Calculated properties

Compound	Space group	Method	Remark	Highest-frequency Γ mode without LO–TO splitting [1/cm]
monoclinic vanadium tantalum oxide (VTaO₄)	P2₁/c	PET-OMat-S (machine-learned potential)	without LO-TO splitting	839
Zr4NbC4	I4/m	DFT-PBEsol	without LO-TO splitting	646
Ti5MnPt6	Immm	SevenNet-0 (machine-learned potential)	without LO-TO splitting	215
hexagonal MgScGa intermetallic	P6̄2m	DFT-PBEsol	without LO-TO splitting	332
trigonal Rh₇Pt₂ intermetallic	P3̄1m	PET-MAD-S 1.6 (machine-learned potential)	without LO-TO splitting	218
Ca3AgGa3Sn2	P-62m	DFT-PBEsol	without LO-TO splitting	220
tetragonal Zn₂In₃ intermetallic	P4/mbm	PET-OMat-S (machine-learned potential)	without LO-TO splitting	153
hexagonal tungsten molybdenum chromium nitride (WMo₂CrN₄)	P6̄m2	DFT-PBEsol	without LO-TO splitting	648
trigonal rubidium cadmium indium chloride (RbCdInCl₆)	P312	DFT-PBEsol	without LO-TO splitting	262
trigonal Y₃PSe₂	P3̄m1	PET-OMat-S (machine-learned potential)	without LO-TO splitting	296
tetragonal Co₄NiIn₅ intermetallic	P4/mmm	MACE-MPA-0 (machine-learned potential)	without LO-TO splitting	183
tetragonal TiTaMn intermetallic	I4mm	DFT-PBEsol	without LO-TO splitting	289
tetragonal Zr₂TiGa₂ intermetallic	P4/mbm	DFT-PBEsol	without LO-TO splitting	271
monoclinic Mn₃Co₂ intermetallic	C2/c	DFT-r2SCAN	without LO-TO splitting	318
tetragonal TiTa₂Mo₃ intermetallic	P4/mmm	PET-OMat-S (machine-learned potential)	without LO-TO splitting	255
monoclinic ZrSn₂S₅Se	Cm	rVV10	without LO-TO splitting	314
tetragonal Fe₃Co₂Ni₃ intermetallic	P4mm	DFT-PBEsol	without LO-TO splitting	319
trigonal manganese rhodium germanide (Mn₂Rh₃Ge)	P3̄m1	DFT-PBEsol	without LO-TO splitting	261
cubic YRuRhSn intermetallic	F4̄3m	PET-MAD-S 1.6 (machine-learned potential)	without LO-TO splitting	202
tetragonal TiNb₃C₂N₂	I4/mmm	DFT-PBEsol	without LO-TO splitting	604
monoclinic IrCu intermetallic	C2/m	DFT-PBEsol	without LO-TO splitting	252
Pd2Cu2InSn	I4mm	SevenNet-0 (machine-learned potential)	without LO-TO splitting	185
rhombohedral LaPdAuIn intermetallic	R3m	DFT-PBEsol	without LO-TO splitting	162
monoclinic lanthanum scandium titanium oxide (La₂ScTiO₆)	P2₁/c	DFT-PBEsol	without LO-TO splitting	631
cubic calcium rhodium phosphide (CaRhP)	P2₁3	DFT-PBEsol	without LO-TO splitting	415
monoclinic PbSnSSe	Cm	DFT-PBEsol	without LO-TO splitting	194
SrSiO3	Pna21	MACE-MPA-0 (machine-learned potential)	without LO-TO splitting	1018
Co3Ag3Cu	R3m	EAM (force field)	without LO-TO splitting	270
tetragonal Pt₅PdCu₄ intermetallic	P4/mmm	EAM (force field)	without LO-TO splitting	235
rhombohedral CoPd₃Ni₃ intermetallic	R3m	EAM (force field)	without LO-TO splitting	286
trigonal In₂GaNSb₂	P3m1	MACE-MPA-0 (machine-learned potential)	without LO-TO splitting	474
tetragonal Zr₃NbCu₂ intermetallic	P4/mmm	DFT-PBEsol	without LO-TO splitting	222